Simulation summary

CH4(a) → CH3(a) + H(a) on the Rh(100) facet; harmonic transition-state theory on rev-vdW-DF2 (remark: this method missed its lab check on barriers); log10(k_1/s⁻¹), forward step, T = 200 °C 7.2; log10(k_1/s⁻¹), forward step, T = 300 °C 7.8; log10(k_1/s⁻¹), forward step, T = 400 °C 8.3; lg(k_rev/s⁻¹) at 300 °C, site-normalised, unit coverages 8.3; reactive sticking coefficient at 300 °C (log10) -3.3
outward diffusive transport of O at the mixed Co–Si termination of CoSi2(110), least strongly bound atom of the O adlayer (4.9 nm⁻², 4 per cell), from its lowest-energy site within 2.15 Å below the surface to its lowest-energy adsorption site, other adatoms remaining on the surface; r²SCAN+rVV10 + harmonic transition-state theory on rescaled rev-vdW-DF2 geometries and vibrations (remark: not checked against measurements; a whole plane shifted sideways, so it may depend on the slab's size); log₁₀[k(200 °C)/s⁻¹] 4.9; log₁₀[k(300 °C)/s⁻¹] 6.4; log₁₀[k(400 °C)/s⁻¹] 7.4
reaction 1/2 [CoCl2]2(g) + SiH4(g) → Co(s) + SiCl2(g) + 2 H2(g); ωB97M-V with measured sublimation enthalpies (remark: this method missed its lab check); ΔH_r at 298 K -0.42 eV
Si• dangling bond, back-bonded to C, C and O, near the SiO2/3C-SiC(001) interface, 0.8 Å into the 3C-SiC from interface 1; HSE06 (remark: one site in one model; this method failed its lab check); transition level above valence band of 3C-SiC (+1/0) 1.74 eV; transition level below conduction band of 3C-SiC (+1/0) 0.48 eV; E_t − E_v (+1/0), a-SiO2 3.87 eV; separation between the amorphous SiO2 conduction-band edge and the +1/0 trap level, E_C − E_t 3.60 eV
GaAl7N8 (Cm), B on Al's site, an ordered alloy, on the 4b site with 4 N neighbours at a mean 1.89 Å; HSE06 (remark: the host's gap may be too narrow); (1+/0) level relative to the valence band maximum 0.51 eV; (1+/0) level's depth below the conduction band minimum 4.72 eV
reaction PtCl2(CO)2* → PtCl(CO)2* + Cl* on Si-terminated PtSi(011) (axes b < a < c) precovered with 5.7 Cl per nm², supercell area of 1.58 nm²; harmonic transition-state theory on r²SCAN+rVV10//rev-vdW-DF2 (remark: the same calculation in rev-vdW-DF2 missed its lab check on clean surfaces' barriers; the saddle has no imaginary mode on a rigid slab; the surface itself rearranges; the saddle is mainly another motion than the bond's breaking; may be too fast, as any rise to the separated fragments isn't counted); log10(k_1/s⁻¹), forward step, T = 200 °C -6.1; log10(k_1/s⁻¹), forward step, T = 300 °C -3.1; log10(k_1/s⁻¹), forward step, T = 400 °C -1.1; decadic logarithm of the reactive sticking coefficient at 300 °C in the absence of blocking by the layer -16.0
F-terminated Si(100)-(2×1) (one F per dimer atom), etch step CF3(g) → CF3 (on the site's neighbour Si), with none of the surface's bonds parted (the first reaction of CF3• near the Si-Si back bond of (*Si)2(*SiF)SiF), cell area 1.18 nm²; HSE06-D3(BJ)//r²SCAN+rVV10 (remark: this method missed its lab check on barriers; another bond may react more easily; semilocal DFT tends to lower or remove radicals' barriers); activation energy from the adsorbed state 0.47 eV; ΔE_TS vs. isolated reactants 0.30 eV; backward barrier 0.26 eV; effective activation energy E_a,eff (greatest rise from any state to any later state) 0.47 eV
conversion of surface-bound HCOOH to surface-bound CHOH and one O adatom on Ir(111) with acac preadsorbed at an areal density of 3.1 nm⁻², 1.61 nm² cell, acac: acetylacetonate; harmonic transition-state theory on optB88-vdW//rev-vdW-DF2 (remark: the same calculation in rev-vdW-DF2 missed its lab check on clean surfaces' barriers; the layer has a lower arrangement that the search missed; counts from the reactant's rearranged layer; the top may be too high, as its layer is in a higher form than the reactant's; the search may have missed a lower arrangement of the layer); decadic logarithm of the reactive sticking coefficient at 300 °C in the absence of blocking by the layer -15.1
initially adsorbate-free Mo(110) slab with F added at an areal density of 1.2 nm⁻², recoil ejection of F from the surface, T = 0 K, cell area A = 0.84 nm², outward recoil ⊥ surface, outermost F bound to 3 substrate Mo atoms; r2SCAN (remark: this method missed its lab check on differences between elements' cohesive energies); energy cost of removing a neutral fluorine atom with all atomic positions fixed 5.21 eV
amorphous In-Ga-Zn oxide (In:Ga:Zn = 2:3:1), Ga atom (with a share of the trapped electrons; neighbours O at 1.82, 1.88 and 1.94 Å; nearest metal Zn at 2.45 Å; 1.28 Å from the defect) at an O vacancy (charge 0; the missing O was bonded to 1 In, 1 Ga and 2 Zn; nearest metals Ga at 1.3 Å, Zn at 1.8 Å, Zn at 1.9 Å, In at 2.4 Å and In at 3.3 Å); HSE06 ΔSCF on r²SCAN geometries (remark: not checked against measurements; a learned potential made the glass); Ga 2p chemical shift in binding energy, referenced to the average of all Ga sites in the defect-free film -0.26 eV
SiC (F-43m), Sn on Si's site at the Si core of the 90° Shockley partial, Burgers vector 1/6⟨112⟩, line along ⟨110⟩, glide plane (111), core structure: glide set, with the double-period reconstruction, one defect per 12.3 Å of line; r2SCAN (remark: this method missed its lab check in Si); segregation energy to the dislocation for charge state 0, sign chosen so that positive means attraction 0.93 eV
alpha-Al2O3 (R-3c, No. 167), Zr-for-Al substitution paired with a C-for-Al substitution, charge -1, spin 1/2, about C1 symmetry, nucleus: Zr with 7 O at 1.91 to 2.82 Å and 1 C at 2.24 Å, part of the defect, 2.24 Å from the atom with the most spin; HSE06 (remark: this charge is never the stable one; the isotropic part is numerically unsure by about 3 MHz; the isotropic part lacks core polarization); smallest-magnitude principal value of the ⁹¹Zr hyperfine tensor -10.7 MHz; ⁹¹Zr hyperfine interaction tensor eigenvalue of second-largest magnitude -13.0 MHz; ⁹¹Zr principal hyperfine coupling constant of largest magnitude -35.5 MHz